{"compound": "La3Cu2Sn2", "space_group": "Immm", "method": "r2SCAN+rVV10", "magnetic moment [Bohr magnetons per atom]": 0.1}
{"compound": "Nd2GeO5", "space_group": "P21/c", "method": "r2SCAN", "remark": "4f moments left out", "magnetic moment [Bohr magnetons per atom]": 0.0}
{"compound": "HgPb7", "space_group": "Fm-3m", "method": "r2SCAN", "magnetic moment [Bohr magnetons per atom]": 0.0}
{"compound": "ZnBeSi2N4", "space_group": "P21", "method": "HSE06", "magnetic moment [Bohr magnetons per atom]": 0.0}
{"compound": "In3GaO6", "space_group": "R-3", "method": "r2SCAN", "magnetic moment [Bohr magnetons per atom]": 0.0}
{"compound": "Sr2Rh12Sn7", "space_group": "P-6", "method": "r2SCAN", "magnetic moment [Bohr magnetons per atom]": 0.0}
{"compound": "Li2VF6", "space_group": "P42/mnm", "method": "r2SCAN+U", "remark": "the magnetic order is undecided", "magnetic moment [Bohr magnetons per atom]": 0.1}
{"compound": "Mg3BiSb", "space_group": "P3m1", "method": "r2SCAN+rVV10", "magnetic moment [Bohr magnetons per atom]": 0.0}
{"compound": "NaSn4Se5", "space_group": "I4/m", "method": "r2SCAN+rVV10", "magnetic moment [Bohr magnetons per atom]": 0.0}
{"compound": "Mn2TeO6", "space_group": "P42/mnm", "method": "r2SCAN", "magnetic moment [Bohr magnetons per atom]": 0.0}
{"compound": "V2Si", "space_group": "Pnma", "method": "PBEsol", "magnetic moment [Bohr magnetons per atom]": 0.0}
{"compound": "In4SbS8", "space_group": "Cm", "method": "r2SCAN", "remark": "the magnetic order is undecided", "magnetic moment [Bohr magnetons per atom]": 0.0}